DFT results

## Sc<sub>6</sub>CoSb<sub>2</sub> (P-62m), (21-30) surface
r2SCAN meta-GGA results
surface energy per unit area: 1.14 J m⁻²

## ZnBeSi<sub>2</sub>N<sub>4</sub> (Pc)
QSGW results
calculated band gap: 7.32 eV

## LaScO<sub>3</sub> (Pnma), temperature: 300
Boltzmann equation in PET-MAD, on a structure that the potential relaxed and DFT didn't results
orientationally averaged κ<sub>ph</sub> at T = 300 K from the BTE with MLIP force constants: 4.27 W m⁻¹ K⁻¹
average isotopically pure lattice thermal conductivity at 300 K (BTE, machine-learning potential): 4.27 W m⁻¹ K⁻¹
average phonon broadening relative to mode frequency at 300 K from the BTE with a machine-learning force field: 2.64 %
MLIP-BTE fraction of phonon thermal conductivity arising from intermode tunneling at 300 K: 10.88 %
fractional four-phonon scattering rate Γ<sub>4</sub>/Γ<sub>tot</sub> of heat-carrying phonons at 300 K from the Boltzmann transport equation (BTE) using an ML interatomic potential: 7.8 %
Λ at κ<sub>cum</sub>/κ<sub>L</sub> = 0.5 (MLP-based phonon BTE, 300 K): 32.0 nm

## Hf<sub>3</sub>Zr (P6<sub>3</sub>/mmc), (21-32) surface
r2SCAN meta-GGA results
WF: 3.51 eV

## CaGa<sub>2</sub>SnAs<sub>4</sub> (I-42m), (1 0 0) surface
r2SCAN+rVV10 results
surface energy per unit area: 0.69 J m⁻²

## Hf2NbC3 (P-3m1)
the bands' velocities (r2SCAN, with PBEsol's spin-orbit correction) results
ħω_p (r²SCAN): 4.78 eV

## Nb<sub>5</sub>SiB<sub>2</sub> (I4/mcm)
r2SCAN meta-GGA results
current spin polarization (I<sub>maj</sub> − I<sub>min</sub>)/(I<sub>maj</sub> + I<sub>min</sub>): 0.00 %
min. plasma freq. over all directions: 2.95 eV
intraband plasma frequency maximised over crystal directions: 3.20 eV
resistivity–mean free path product: 20.4 10⁻¹⁶ Ω m²
ρλ along the best axis: 19.3 10⁻¹⁶ Ω m²
highest ρλ among the transport axes: 23.0 10⁻¹⁶ Ω m²

## Nb<sub>4</sub>SiSb<sub>2</sub> (I4/mcm)
G0W0 from r2SCAN results
inelastic lifetime τ of 2 eV electrons in the G0W0 approximation: 5.9 fs
inelastic mean free path of electrons at 2 eV from one-shot GW: 1.6 nm
inelastic mean free path of electrons at 5 eV from one-shot GW: 0.56 nm
G0W0 hole lifetime at 2 eV: 7.3 fs
hole λ<sub>inel</sub> (2 eV, G₀W₀): 1.5 nm

## BaSrZr<sub>2</sub>O<sub>6</sub> (P4/mmm)
r2SCANh results
calculated E<sub>g</sub> (direct): 4.96 eV
calculated E<sub>g</sub> (with SOC): 4.63 eV
D<sub>calc</sub>: 5.78 g/cc
energy above the lowest-energy combination of other phases: 24 meV/atom

## CdAl<sub>4</sub>Sb<sub>4</sub>S (R3m)
HSE06 hybrid DFT results
magnetic moment per atom: 0.00 μB/atom

## CaO<sub>3</sub> (Aea2)
r2SCAN+U+rVV10 results
calculated band gap: 2.96 eV

## Ti<sub>6</sub>IrAu (Pm-3)
r2SCAN meta-GGA results
formation energy from the elements: -0.50 eV atom⁻¹